crystal  space group  method  result  experiment
monoclinic C6H6N6S  No. 14  r²SCAN+rVV10  electron effective mass along b 4.0 m_0; me* at 2° from a 4.5 m_0; me* (2° from c*) 6.3 m_0  -
orthorhombic VCs2Cl3F  No. 71  r²SCAN+U+rVV10  electron effective mass along b 0.52 m_0  -
orthorhombic ULi2Se3  No. 65  r2SCAN  electron effective mass me* along the a direction 4.9 m_0; effective electron mass in the c direction 8.5 m_0; electron effective mass along b 42 m_0  -
rhombohedral Cr3MnNa3S8  No. 166  r2SCAN  in-plane (ab) electron effective mass 0.53 m_0; effective electron mass in the c direction 0.85 m_0  -
triclinic C15H9NO6  No. 2  r²SCAN+rVV10  effective electron mass at 18° to the [011] direction 26 m_0  -
NpOF  Pmmn  r2SCAN  electron effective mass along b 2.1 m_0; electron effective mass me* along the a direction 5.8 m_0; effective electron mass in the c direction 9.7 m_0  -
Ca2NpS4  Pbam  r2SCAN  effective electron mass in the c direction 5.1 m_0; electron effective mass me* along the a direction 16 m_0; electron effective mass along b 20 m_0  -
tetragonal CdTl2GeTe4  No. 121  r²SCAN+rVV10  in-plane (ab) electron effective mass 0.24 m_0; effective electron mass in the c direction 0.23 m_0  -
Be2V2O7  C2/c  r2SCAN  electron mass in a direction 23° away from the perpendicular to the b–c plane 5.8 m_0; effective electron mass at 7° to the [10−1] direction 8.9 m_0; electron effective mass along b 23 m_0  -
triclinic NbCs3F6  No. 2  r2SCAN  effective electron mass at 2° to the [1−10] direction 33 m_0  -
monoclinic AlRb3F6  No. 12  r2SCAN  electron effective mass me* at 2° from c 0.52 m_0; conduction-band effective mass normal to that direction 0.50 m_0  -
monoclinic WYb2O6  No. 13  r2SCAN  me* at 5° from a 42 m_0  -
Ag2CuCoO4  P2/m  r²SCAN+U  electron mass in a direction 4° away from the perpendicular to the b–c plane 0.36 m_0; electron effective mass along b 1.0 m_0; electron effective mass me* at 4° from c 1.6 m_0  -
orthorhombic GaTeCl  No. 58  r²SCAN+rVV10  effective electron mass in the c direction 0.20 m_0; electron effective mass me* along the a direction 0.86 m_0; electron effective mass along b 3.7 m_0  -
CaAl2Si2-type Cd2BaAs2  -  r²SCAN+rVV10  in-plane (ab) electron effective mass 0.094 m_0; effective electron mass in the c direction 4.0 m_0  -
monoclinic FeSrO2Br  No. 12  r²SCAN+U  electron effective mass me* along the a direction 24 m_0; electron effective mass along b 27 m_0  -
monoclinic PdTlKBr6  No. 5  r²SCAN+rVV10  me* (17° from c*) 0.47 m_0; electron effective mass along b 0.71 m_0; me* at 17° from a 2.6 m_0  -
monoclinic Re3RbBr10  No. 12  r²SCAN+rVV10  electron mass in a direction 4° away from the perpendicular to the b–c plane 7.2 m_0; electron effective mass along b 14 m_0  -
monoclinic AgLaCaTe3  No. 11  r²SCAN+rVV10  me* at 2° from a 0.27 m_0; electron effective mass along b 0.32 m_0; me* (2° from c*) 2.3 m_0  -
hexagonal Rh2K3Cl9  No. 194  r²SCAN+rVV10  in-plane (ab) electron effective mass 1.6 m_0; effective electron mass in the c direction 1.2 m_0  -
orthorhombic ZnYKTe3  No. 63  r²SCAN+rVV10  electron effective mass me* along the a direction 0.24 m_0; effective electron mass in the c direction 1.2 m_0; electron effective mass along b 1.5 m_0  -
cinnabar-type HgSe  No. 154  r²SCAN+rVV10  in-plane (ab) electron effective mass 0.65 m_0; effective electron mass in the c direction 0.32 m_0  HgSe (F-43m): electron mass = 0.03 m_e (density-of-states); HgSe (zinc blende, F-43m): electron mass = 0.03 m_e
monoclinic MgBiS2Br  No. 12  r2SCAN  electron effective mass along b 0.21 m_0; effective electron mass in the c direction 0.65 m_0; electron effective mass me* along the a direction 3.3 m_0  -
monoclinic NiLi3NaTeO6  No. 5  r²SCAN+U  conduction-band effective mass along the [101] axis 0.52 m_0; electron effective mass along b 0.60 m_0; conduction-band effective mass along the [10−1] axis 0.68 m_0  -